DFT results

Calculations on the short-circuited Rh/o-Hf₀.₅Zr₀.₅O₂/Rh heterostructure (polar Pca2_1 phase, all layers (111)-oriented) (6 cation planes thick, ordered alloy, fcc Rh strained to fit the film, abrupt single-domain model, polarization counted from cubic fluorite, polarized from bottom to top, with one O vacancy in the outermost layer at the bottom interface, one per 45 Å², neutral cell, planes counted from the interface that the polarization points away from) with r2SCAN+rVV10 (remark: not checked against measurements) yield an out-of-plane polar cation-anion offset in cation plane 1 of 0.12 Å, an out-of-plane polar cation-anion offset in cation plane 2 of 0.17 Å, an out-of-plane polar cation-anion offset in cation plane 3 of 0.18 Å, an out-of-plane polar cation-anion offset in cation plane 4 of 0.18 Å, an out-of-plane polar cation-anion offset in cation plane 5 of 0.18 Å and an out-of-plane polar cation-anion offset in cation plane 6 of 0.24 Å. Calculations on copper incorporated on the silicon sublattice (Cu_{Si}) in rhodium silicide RhSi in #62 with r2SCAN + defect scattering theory (remark: not checked against measurements; only the initial slope, as a whole at.% may add far less) yield a residual resistivity in the dilute limit (averaged over directions) of 173 μΩ cm per at.%, a residual resistivity in the dilute limit (along a) of 382 μΩ cm per at.%, a residual resistivity in the dilute limit (along b) of 32.7 μΩ cm per at.% and a residual resistivity in the dilute limit (along c) of 104 μΩ cm per at.%. With scalar-relativistic Hartree-Fock, we obtain for the As + Pd system (two neutral atoms in free space) (lowest state found, referenced to the free atoms) (remark: not checked against measurements) an interaction energy (0.3 Å apart) of 9400.3 eV, an interaction energy (0.35 Å apart) of 6277.9 eV, an interaction energy (0.4 Å apart) of 4401.9 eV, an interaction energy (0.45 Å apart) of 3171.7 eV, an interaction energy (0.5 Å apart) of 2253.8 eV and an interaction energy (0.6 Å apart) of 1209.1 eV. With CCSD(T)//ωB97X-D3(BJ), we obtain for the gas-phase dissociative electron attachment e⁻ + RuMe(CO) → RuMe⁻ + CO (remark: not checked against measurements; some of this molecule's thresholds have a large triples correction) a thermochemical threshold energy at 0 K of 1.24 eV. Calculations on the gas-phase ion-pair formation e⁻ + CH2SiMe3 → SiMe3⁺ + CH2⁻ + e⁻ (parent molecule: trimethylsilylmethyl radical) with ωB97M-V//ωB97X-D3(BJ) (remark: not checked against measurements) yield a thermochemical threshold energy at 0 K of 9.82 eV. Calculations on an extra Ga atom in amorphous Si2N2O (charge +1, Fermi level at mid-gap, mean over cells' lowest sites) with r2SCAN+rVV10 on r2SCAN geometries (remark: not checked against measurements; a learned potential made the glass; the guest binds to a flaw of the glass in some cells) yield a solution energy (against bulk Ga) of 0.94 eV and a solution energy (against a free Ga atom) of -2.09 eV. Calculations on CHCCHCHCC adsorbed on the Mo(111) surface with rev-vdW-DF2 yield a shortest bond from adsorbate C to surface Mo of 2.17 Å, a longest C-C bond length within the adsorbate of 1.48 Å and a longest C-H bond length within the adsorbate of 1.13 Å. With LAK with a full core hole on r2SCAN geometries, we obtain for an O atom (neighbours Ga at 1.88 Å (which has 4 O), Zn at 1.94 Å (4 O), Ga at 2.07 Å (5 O)) in amorphous In-Ga-Zn oxide (In:Ga:Zn = 3:1:2) (defect-free, quenched sample 4, 1 eV broadening, energy scale calibrated to ZnO's measured peak) (remark: such values missed their lab check; a learned potential made the glass) an onset of the O K-edge absorption (where the cross-section reaches 0.25 Mb) of 532.06 eV, a centroid of the O K-edge absorption (over 528 to 548 eV) of 538.56 eV, a peak energy of the O K-edge absorption (1st of 4 peaks) of 534.7 eV, a peak energy of the O K-edge absorption (2nd of 4 peaks) of 538.5 eV, a peak energy of the O K-edge absorption (3rd of 4 peaks) of 542.9 eV and a peak energy of the O K-edge absorption (4th of 4 peaks) of 546.0 eV. With r2SCAN+rVV10, we obtain for one NH3 molecule in non-crystalline SiO₂ (static structure, most stable location in one simulation box, center-to-nearest-atom distance in undisturbed glass: 2.22 Å, shortest contact: N···Si 2.02 Å) (remark: a learned potential made the glass) a harmonic wavenumber of the guest with the glass held still (7th highest mode) of 790 cm-1, a harmonic wavenumber of the guest with the glass held still (8th highest mode) of 740 cm-1, a harmonic wavenumber of the guest with the glass held still (9th highest mode) of 380 cm-1, a harmonic wavenumber of the guest with the glass held still (10th highest mode) of 280 cm-1, a harmonic wavenumber of the guest with the glass held still (11th highest mode) of 220 cm-1 and a harmonic wavenumber of the guest with the glass held still (12th highest mode) of 170 cm-1. Calculations on the etch step *AsH + HBr(g) → Br (on 2 Ga) + *AsH-H (HBr splitting its H-Br bond) on GaAs(100)-(2×2), ending in As dimers with one H each (1.28 nm² cell) with r2SCAN+rVV10 (remark: not checked against measurements) yield an activation barrier (from the adsorbed state) of 0.73 eV, a transition-state energy (relative to the separated reactants) of 0.37 eV, a reverse barrier of 1.23 eV and an overall barrier (largest rise from any state to a later one) of 0.73 eV. Calculations on an inhibitor layer of 3-hexyne (bound by hexyne → C6H9* + ½ H2) on bare TiN(100) (1.78 nm² cell) with r2SCAN+rVV10 (remark: this method missed its lab check on layers' densities and losses; its electronic state is in doubt) yield a saturation coverage (until sites run out or further molecules gain over 0.5 eV less than the first) of 2.8 molecules per nm². With RPBE, we obtain for a hafnium adatom on nickel (111) a distance to the nearest Ni atom (at the easiest hop's saddle) of 2.30 Å, a height above the clean surface's outermost atom (at the easiest hop's saddle) of 1.79 Å, a Bader charge (at the easiest hop's saddle) of 1.10 e and a magnitude of its Hirshfeld spin moment (at the easiest hop's saddle) of 0.20 μB.